DFT results

At the PBEsol on r2SCAN+rVV10 geometries level, a free-standing (101) film of 4 cation layers cut from anatase (I41/amd) TiO2 (2×1 cell, with 2 × (O replaced by NH) on each face per 39 Å² cell) (remark: not checked against measurements; sensitive to the arrangement of H) shows an absolute difference in E_vac between the top and bottom surfaces of 0.01 eV. At the r2SCAN+rVV10 level, TiO₂ (anatase, 16 f.u.) with Ti partially replaced by 1 Ba and 2 Ta (space group P1, fully optimized lattice, most stable atomic arrangement found) (remark: not checked against measurements) shows an effective CN of Ta atoms of 5.8, a largest Ta displacement magnitude u_max from ideal positions of 0.27 angstrom, a mean distance between barium and its coordinating neighbours of 2.521 angstrom, a minimum bond length around Ba of 2.456 angstrom, an effective CN of Ba atoms of 5.9 and a largest Ba displacement magnitude u_max from ideal positions of 0.47 angstrom. At the HSE06 ΔSCF on r2SCAN+rVV10 geometries level, a C atom (in C5H13AlO; bonded to 3 H and Al; one of 2 alike) of reacted AlMe2(OiPr) (turned into C5H13AlFO (with F from the slab, on Si)) on F-covered Si(100)-p(2×1) with all dimers doubly occupied (one F per dimer Si) (surface coverage 0.85 nm⁻²) (remark: not checked against measurements; other products may be lower) shows a C 1s core-electron binding energy shift (ΔCEBE) relative to C attached to 3 H and Al in an isolated (CH3)2AlOCH(CH3)2 molecule of -0.74 eV. According to RPBE//r2SCAN+rVV10, the reaction O-AlMe2* + O3 → O-AlMe(CH2-OOOH)* (oxidant's insertion; following O-H* + AlMe3 → O-AlMe2* + CH4; the grafted Al is bonded to one O and one OH of the surface) on hydroxylated (0001) surface of α-Al₂O₃ with a bridging OH density of 15.3 nm⁻² (in-plane supercell area 1.37 nm²) (remark: not checked against measurements; a higher saddle may lie on the way; an electron probably moves on adsorption; its electronic state is in doubt; one determinant describes ozone poorly; the surface has already gained unpaired spins) has an Ea from the adsorbed state of 0.84 eV and an effective energy barrier (largest climb from any state to any later state on the path) of 0.86 eV. At the r2SCAN-D4//PBE0-D3(BJ) level, the gas-phase reaction WOCl4(C2H4) → WOCl4 + C2H4 (remark: this method missed its lab check; a ligand is only loosely held) shows a bond dissociation enthalpy at 298 K of 22.6 kJ/mol. At the ωB97M-V//r2SCAN+rVV10 level, atomic H adsorbed on amorphous HfO2 with 6.7 F per nm² (coverage of 0.84 nm⁻²) (remark: not checked against measurements; one small patch, and a learned potential made the glass; the surface is metastable, as it has a lower form) shows an electronic adsorption energy ΔE_ads, exothermic negative of -0.66 eV and an adsorption energy relative to ½ H₂ of 1.69 eV. According to r2SCAN on r2SCAN+rVV10 geometries, intact adsorbed iPrOH on clean TiN(100) slab (surface coverage 0.86 nm⁻²) has a Φ (with adsorbate) of 2.29 eV. According to r2SCAN + Boltzmann transport with a constant relaxation time, hexagonal LaMgAg [P-62m, hexagonal] (after r2SCAN structural relaxation) (remark: this method missed its lab check on Hall coefficients for a constant mean free path) has an ordinary low-field Hall coefficient RH for B ∥ a at 295 K (negative for electrons) of 1.31 ×10⁻¹⁰ m³/C, a weak-field ordinary Hall constant at 295 K for a c-axis field (positive if hole-like) of 9.33 ×10⁻¹⁰ m³/C and a direction-averaged ordinary low-field Hall coefficient RH at 295 K (negative for electrons) of 3.98 ×10⁻¹⁰ m³/C.